DFT results

Crystal, System, Theory, Remark, Stable charge across the gap of Si [e]
N dangling bond (backed by two Si) with S in place of the N near the interface of Si4O5N2 on Si(001), at a depth of 3.7 Å in amorphous Si4O5N2 from interface 2, HISS, one site in one model; shallow levels aren't counted, 0.00